{"compound": "Nb3TaC4", "space_group": "Pm-3m", "method": "DFT-LDA", "remark": "doubtful: it includes the strain energy of another functional's geometry", "mixing enthalpy with respect to Fm-3m NbC and Fm-3m TaC [meV atom⁻¹]": -1.307}
{"compound": "Ta3NbC4", "space_group": "Pm-3m", "method": "rev-vdW-DF2", "remark": "doubtful: it includes the strain energy of another functional's geometry", "mixing enthalpy with respect to Fm-3m NbC and Fm-3m TaC [meV atom⁻¹]": -0.483}